PF3* on Ir(111) by rev-vdW-DF2 → shortest adsorbate-to-substrate P–Ir bond distance 2.16 Å, adsorbate F–P bond length 1.57 Å